Computed values

## interstitial H in amorphous In-Ga oxide (In:Ga = 1:5), 180-atom sample no. 2
hybrid DFT (HSE06) results
remark: a learned potential made the glass; the activation energy is too high, to judge by measurements
long-range migration enthalpy Em from the ground-state site, q = +1: 1.34 eV

## oxygen vacancy in amorphous Ga–Zn–O (Ga:Zn = 5:1), 174-atom sample no. 6
hybrid DFT (HSE06) results
remark: a learned potential made the glass; not checked against measurements
long-range migration enthalpy Em from the ground-state site, q = +2: 1.92 eV

## oxygen vacancy in amorphous Ga–Zn–O (Ga:Zn = 1:2), 156-atom sample no. 6
HSE06 (relaxed in HSE06) results
remark: a learned potential made the glass; not checked against measurements
long-range migration enthalpy Em from the ground-state site, q = +2: 1.16 eV

## interstitial H in amorphous In-Ga-Zn-O with an In:Ga:Zn atomic ratio of 2:2:1, 168-atom sample no. 7
DFT (r2SCAN) results
remark: a learned potential made the glass; the activation energy is too high, to judge by measurements
long-range migration enthalpy Em from the ground-state site, q = +1: 1.31 eV

## H interstitial in amorphous Ga-Zn-O (Ga:Zn = 1:1), 162-atom sample no. 4
hybrid DFT (HSE06) results
remark: a learned potential made the glass; the activation energy is too high, to judge by measurements
long-range migration enthalpy Em from the ground-state site, q = +1: 1.31 eV

## interstitial H in amorphous In-Ga-Zn-O with an In:Ga:Zn atomic ratio of 1:3:6, 154-atom sample no. 5
HSE06 (relaxed in HSE06) results
remark: a learned potential made the glass; the activation energy is too high, to judge by measurements
long-range migration enthalpy Em from the ground-state site, q = +1: 1.30 eV

## interstitial H in amorphous In-Ga-Zn-O with an In:Ga:Zn atomic ratio of 5:1:6, 162-atom sample no. 1
hybrid DFT (HSE06) results
remark: a learned potential made the glass; the activation energy is too high, to judge by measurements
long-range migration enthalpy Em from the ground-state site, q = +1: 1.16 eV

## O vacancy in amorphous In–Ga–Zn–O with a cation ratio In:Ga:Zn of 1:4:1, 174-atom sample no. 3
HISS results
remark: a learned potential made the glass; not checked against measurements
long-range migration enthalpy Em from the ground-state site, q = +2: 1.54 eV